First-principles data

[r²SCAN on HSE06 geometries] α-aluminum(III) oxide [R-3c, rhombohedral], interstitial Cu, +3 charge state, S = 1, near-S6 symmetry: total spin-up minus spin-down population of the Al atoms = -0.01 electrons, total spin-up minus spin-down population of the Cu atoms = 0.94 electrons, total spin-up minus spin-down population of the O atoms = 1.06 electrons
[HSE06] wurtzite AlN [P63mc], Al on N's site, charge +1, spin 3/2, about C3v symmetry: total spin-up minus spin-down population of the Al atoms = 2.17 electrons, total spin-up minus spin-down population of the N atoms = 0.83 electrons